Computed values

Q: What does r2SCAN+rVV10 give for the reaction B-N + H2O → B-OH + H-N of one molecule with one B-N bond in amorphous SiBCN with 8 at.% H (Si28B24N54C8H10 model) (at one reaction site screened for a low transition-state energy, with a 1.46 Å bond, first shell of attacked B: 2 N and 1 C, of leaving N: 1 B and 2 Si at 109° and 114° from that bond) (remark: the glass is a bond-switching model; this glass's gap and easiest reactions may be those of defects; the attacked bond doesn't fully break)?
A: The calculated transition-state band gap at Γ is 2.83 eV and the calculated Eg (supercell, Γ, product state) is 2.74 eV.

Q: What does transition-state theory on r2SCAN+rVV10 (no better than guessing on published processes) give for the initial uptake of tricarbonyl(cycloheptatriene)molybdenum after the inhibitor butanal (100 Pa; a full layer wherever it stays) on TiN(100) (bare) versus OH-terminated a-SiO2 at 4.1 per nm² (10 Pa precursor partial pressure) (remark: this method missed its lab check on sticking probabilities; first steps on ideal surfaces, not a film's selectivity; one patch of a glass that a learned potential made; the limits are for a further step that takes 1 s or no time; the slab has a lower form; this approach missed its lab check on selectivity; uptake on SiO2 may be too low; uptake on TiN(100) may be too low)?
A: The lower bound of log10 of the TiN(100)-to-SiO2 uptake-rate ratio at 250 °C is -24.6, the lower bound of log10 of the TiN(100)-to-SiO2 uptake-rate ratio at 350 °C is -20.9, the upper bound of the log10 uptake-rate ratio of TiN(100) to SiO2 at 250 °C is -21.9 and the upper bound of the log10 uptake-rate ratio of TiN(100) to SiO2 at 350 °C is -16.6.

Q: What does HSE06 ΔSCF on r2SCAN+rVV10 geometries give for a C atom (in C7H9Ru; bonded to 2 H and 2 C) of the adsorbed product of the step O-H* + Ru(EtCp)2 → O-Ru(EtCp)* + EtCpH on hydroxylated m-HfO2(-111) slab with 2.3 singly coordinated and 2.3 bridge-bonded OH groups per nm² of surface (θ = 0.76 nm⁻²) (remark: its lab check passed, but had no case like this; the product may have lower forms)?
A: The EB(C 1s) (adsorbate-free surface E_vac = 0, calibrated to one experimental line) is 290.31 eV.

Q: What does ωB97M-V without VV10//ωB97X-D3(BJ) give for gaseous MoClBr (name: bromochloromolybdenum)?
A: The dipole moment μ is 2.74 D.

Q: What does HISS give for an O vacancy holding one H in amorphous In-Zn oxide (In:Zn = 1:5) (mean over sites) (remark: a learned potential made the glass; not checked against measurements)?
A: The reaction energy of H2 gas with the vacancy to fill it, per H atom, charge 0 empty and +1 filled, Fermi level at the conduction band edge (CBM), negative if favorable is -0.61 eV and the reaction energy of H2 gas with the vacancy to fill it, per H atom, charge +2 empty and +1 filled, Fermi level at the conduction band edge (CBM), negative if favorable is -0.94 eV.

Q: What does ωB97X-D3(BJ) give for gaseous AlEtCl⁺ (singlet, cation of: chloro(ethyl)aluminium)?
A: The Al(center)–C(ligand) distance is 1.920 angstrom, the Al–Cl interatomic distance is 2.011 angstrom and the bond angle ∠(C–Al–Cl) is 178 °.

Q: What does scalar-relativistic Hartree-Fock give for an isolated system of one neutral hydrogen atom and one neutral hafnium atom (collision treated classically, repulsive wall only, lowest state found, as a function of relative translational energy) (remark: not checked against measurements)?
A: The cross section for momentum transfer at an energy of 100 eV is 1.19 Å², the cross section for momentum transfer at an energy of 300 eV is 0.570 Å², the cross section for momentum transfer at an energy of 1000 eV is 0.221 Å² and the cross section for momentum transfer at an energy of 3000 eV is 0.0820 Å².

Q: What does binary-encounter-Bethe (BEB) theory on Hartree-Fock orbitals with an ωB97M-V threshold give for gaseous Mo(CO)2(PH3) (name: dicarbonyl(phosphine)molybdenum) (remark: not checked against measurements; Hartree-Fock's electronic state may differ from DFT's)?
A: The maximum total electron ionization cross section σ_max is 17.1 Å² and the position of the maximum in the electron ionisation cross-section is 72 eV.

Task: estimate the one-shot HSE06 on r2SCAN+rVV10 orbitals and geometries result for an unsupported (110) nanosheet of 2 cation layers taken from the Pbcn polymorph of TiO2 (isostructural with α-PbO2) (orientation given in the axes of a 4.5 × 5.5 × 4.9 Å cell, both faces clean) (remark: this method missed its lab check; the k-mesh can miss a band edge).
Answer: E_vac − E_VBM(bulk) averaged over both surfaces 7.94 eV

Task: estimate the rev-vdW-DF2 result for Mo(110) bearing a Cp adlayer (1.12 nm² of surface per periodic cell) (remark: not checked against measurements).
Answer: mean formation energy per adsorbate at 0.9 per nm², against CH4(g) and H2(g) 3.50 eV, mean formation energy per adsorbate at 1.8 per nm², against CH4(g) and H2(g) 3.51 eV, mean formation energy per adsorbate at 2.7 per nm², against CH4(g) and H2(g) 3.58 eV and mean formation energy per adsorbate at 3.6 per nm², against CH4(g) and H2(g) 3.65 eV

Q: What does r2SCAN-D4//PBE0-D3(BJ) give for the gas-phase reaction SiH2(NHtBu)2 + NH3 → SiH(NH2)(NHtBu)2 + H2 (remark: not checked against measurements; the barrier from the reactants' complex may be much higher)?
A: The Δ‡H (one step, 298 K, from separated reactants) is 119.8 kJ mol⁻¹.

Task: estimate the ωB97M(2)//ωB97M-V result for the gas-phase reaction InCl3 + HF → InFCl2 + HCl (remark: not checked against measurements; the saddle lies below the separated products; the barrier from the reactants' complex may be much higher).
Answer: Δ‡H (one step, 298 K, from separated reactants) 6.3 kJ mol⁻¹

Task: estimate the RPBE-D3//r2SCAN+rVV10 result for thiophene adsorbed on bare Cu2O(111) (non-dissociative adsorption, θ = 0.81 nm⁻²) (remark: not checked against measurements).
Answer: adsorption energy (negative if bound) -1.44 eV

Task: estimate the r2SCAN+rVV10 result for the etch step (*N)3Si(NH2) + HF(g) + H2O(g) → (*N)3SiF + H2O(g) + NH3(g) (HF replacing NH2, with H2O as the proton's relay) on amorphous Si3N4 with 4.3 NH2 and 4.3 NH per nm² (at the Si that starts bonded to N at 1.72, N at 1.75, N at 1.77 and N at 1.77 Å, whose 1.72 Å bond breaks, 1.16 nm² cell) (remark: its edge-sharing tetrahedra may be unusually reactive; one patch of a glass that a learned potential made; one site of one small amorphous model; the surface is metastable, as it has a lower form).
Answer: zero-point energy correction to the reaction energy from separated reactants to separated products 0.05 eV

Q: What does r2SCAN on r2SCAN+rVV10 geometries give for one H2 molecule in a-Si4O5N2 (most stable location in one simulation box, center-to-nearest-atom distance in undisturbed glass: 2.76 Å, shortest contact: H···O 2.45 Å) (remark: not checked against measurements; a learned potential made the glass)?
A: The E(host + dissolved gas) − E(host) − E(free gas) is -0.01 eV.

Q: What does ωB97M-V//ωB97X-D3(BJ) give for gaseous BH(NHMe) (name: hydrido(methylamido)boron) (remark: not checked against measurements)?
A: The EA (adiabatic) is 0.00 eV.

Task: estimate the LAK on r2SCAN geometries result for an O atom (bonded to 1 In, 1 Ga and 1 Zn; 3.93 Å from the defect) at an O vacancy (charge +2; the missing O was bonded to 4 In; nearest metals In at 1.7 Å, In at 2.1 Å, In at 2.3 Å, In at 2.5 Å and Zn at 3.2 Å) in amorphous InGaZnO_x (In/Ga/Zn molar ratio 5/1/6) (remark: such values missed their lab check; a learned potential made the glass; includes a lasting rearrangement of the glass).
Answer: ¹⁷O quadrupole coupling constant (C_Q) 3.94 MHz

Task: estimate the ωB97X-D3(BJ) result for gaseous SiH2MeCl⁺ (doublet, cation of: chloro(methyl)silane).
Answer: zero-point energy 1.431 eV, ω_min (harmonic) 138 cm⁻¹ and ω_max (harmonic) 3249 cm⁻¹

Q: What does r2SCAN-D4//ωB97X-D3(BJ) give for the gas-phase reaction Si(CH3)2(N(CH3)2)2 + Si(NH2)(OSiH3)3 → Si(CH3)2(N(CH3)2)(NHSi(OSiH3)3) + HN(CH3)2 (second reactant: a molecular model of an amino group on oxide; surface modeled: silicon oxynitride) (remark: not checked against measurements)?
A: The enthalpy of reaction at 298 K is -27.4 kJ mol⁻¹.

Task: estimate the LAK on r2SCAN geometries result for an O atom (bonded to 1 In, 1 Ga and 1 Zn; 2.72 Å from the defect) at an O vacancy holding two H (charge +2; as one H on metal and a hydroxyl; the missing O was bonded to 2 In, 1 Ga and 1 Zn; nearest metals Zn at 1.9 Å, In at 2.2 Å, Ga at 2.4 Å, In at 2.6 Å and Zn at 3.2 Å) in amorphous InGaZnO_x (In/Ga/Zn molar ratio 2/1/2) (remark: such values missed their lab check; a learned potential made the glass).
Answer: ¹⁷O quadrupole coupling constant (C_Q) 4.13 MHz

Q: What does LC-ωPBE give for a dangling bond on an As atom back-bonded to two Ga atoms close to the As-terminated GaAs(001)/Al2O3 interface (0.7 Å into the GaAs from interface 1, the upper As-terminated (001) face of GaAs against Al2O3, total charge 0, reaction: As• + H2 → As-H + H) (remark: one path at one site in one model; a route with other bond changes is lower; the released atom ends up bonded, not free; not checked against measurements)?
A: The transition-state energy, ETS, with the bare neutral dangling bond and H2 in the gas phase as the energy zero is 0.77 eV.

Q: What does rev-vdW-DF2//r2SCAN+rVV10 give for the reaction O-H* + Mo(PhEt)2 → O-Mo(PhEt)(PhEt·H)* (Mo(PhEt)2 = bis(ethylbenzene)molybdenum) at a full inhibitor layer of bis(dimethylamino)dimethylsilane (bound by SiMe2(NMe2)2 + H* → SiC4H12N* + C2H7N; 1.8 per nm²) on amorphous Al2O3 with 7.2 OH per nm² (1.11 nm² cell) (remark: not checked against measurements; a spectator ligand has slipped on or left its metal; one patch of a glass that a learned potential made; the slab has a lower form)?
A: The final-state energy with products adsorbed, relative to reactants at infinite separation is 1.19 eV.

Task: estimate the PBEsol result for wurtzite GaN doped with 25% Sc on the cation sites, with the dopants aligned in continuous columns along the c axis (unstrained Ga36Sc12N48 supercell) (remark: not checked against measurements).
Answer: c-axis longitudinal acoustic velocity with piezoelectric stiffening 7.32 km s⁻¹

Q: What does r2SCAN+rVV10 give for single-layer NbOBr2 with the NbOI2-type structure (uniform polarization reversal at fixed lattice, at the transition state) (remark: not checked against measurements)?
A: The smallest Nb-O separation for Nb atoms having 6 neighbors is 1.83 angstrom, the longest Nb-O distance for 6-coordinate Nb is 2.04 angstrom, the smallest Nb-Br separation for Nb atoms having 6 neighbors is 2.58 angstrom and the longest Nb-Br distance for 6-coordinate Nb is 2.68 angstrom.

Q: What does r2SCAN on HSE06 geometries give for Mn substituting for Si (Mn_Si) in 4H-SiC (4H polytype, charge 0, spin 3/2, on the hexagonal site of Si, about C3v symmetry, nucleus: C with 3 Si at 1.84 to 1.85 Å and 1 Mn at 2.00 Å, 2.0 Å from the atom with the most spin) (remark: may be spin-contaminated; in a test radical the isotropic part was over 25% off the all-electron value)?
A: The ¹³C isotropic hyperfine parameter a_iso is 3.89 MHz and the dipolar ¹³C hyperfine coupling constant T (A∥ = a_iso + 2T) is 3.30 MHz.

Q: What does B2GP-PLYP-D3(BJ)//ωB97X-D3(BJ) give for the capture of a free electron by vapor-phase Mo(OAc)3 with dissociation to Mo(OAc)2⁻ + OAc (remark: not checked against measurements; a ground state's spin is unsure)?
A: The thermodynamic energy threshold E_thr at 0 K is 3.89 eV.

Task: estimate the ωB97X-D3(BJ) result for gaseous As(SH)3⁺ (doublet, cation of: tris(sulfanyl)arsine).
Answer: Hirshfeld partial charge on arsenic 0.38 e, net charge on each mercapto group from Hirshfeld population analysis 0.21 e, As Hirshfeld spin population 0.40 and Hirshfeld spin population on each sulfanyl ligand 0.20

Task: estimate the transition-state theory on optB88-vdW//r2SCAN+rVV10 result for MoO2Cl2 adsorbed on a full inhibitor layer of (dimethylamino)trimethylsilane (bound by SiMe3(NMe2) + H* → SiC3H9* + C2H7N; 2.8 per nm²), less one molecule per cell, on amorphous SiO2 surface with an OH density of 4.1 nm⁻² (A = 1.45 nm², P = 10 Pa) (remark: not checked against measurements; one patch of a glass that a learned potential made; the slab has a lower form; with estimated vibrations).
Answer: log10 θeq of the intact molecule at 400 °C, neglecting reactions -9.1

Q: What does HSE06 on r2SCAN geometries give for a Ga atom (bonded to 5 O; 3.58 Å from the defect) at interstitial H (charge -1; as a hydroxyl; nearest metals Ga at 2.4 Å, In at 2.6 Å, In at 2.7 Å, In at 3.2 Å and In at 3.2 Å) in amorphous InGaZnO_x (In/Ga/Zn molar ratio 2/2/1) (remark: such values missed their lab check; a learned potential made the glass; metals trap two of the electrons, and in HSE06 such forms are almost never as stable as charge +1; includes a lasting rearrangement of the glass)?
A: The nuclear quadrupole coupling constant C_Q of ⁷¹Ga is 8.4 MHz.

Task: estimate the r2SCAN+rVV10//rev-vdW-DF2 result for an adlayer of SiH on Ni(111) (0.85 nm² cell) (remark: not checked against measurements; the surface itself rearranges).
Answer: mean formation energy per adsorbate at 14.2 per nm², against SiH4(g) and H2(g) -0.97 eV

Task: estimate the HSE06 result for an added O atom (bonded to 2 Si at 1.60 to 1.66 Å with an angle of 130°; 4.1 Å into the amorphous SiO2 from the interface) at interstitial O (charge -2; 4.1 Å into the amorphous SiO2 from the interface) in a stack of (100)-oriented orthorhombic HfO2 on amorphous SiO2 (remark: one small model of the interface; atoms move off their sites).
Answer: ground-state IAO charge of O -0.92 e

Q: What does harmonic transition-state theory on optB88-vdW//rev-vdW-DF2 give for the surface reaction cyclo[CH2CHCHCHCHCH](ads) → C6H6(ads) + H(ads) on Rh(211) (remark: the same calculation in rev-vdW-DF2 missed its lab check on barriers)?
A: The log10 of the forward rate constant in s⁻¹ at 200 °C is 9.1, the log10 of the forward rate constant in s⁻¹ at 300 °C is 9.8, the log10 of the forward rate constant in s⁻¹ at 400 °C is 10.3 and the log10 of the reverse rate coefficient in s⁻¹ per surface site at 300 °C, for unit coverages of the reacting species is 3.8.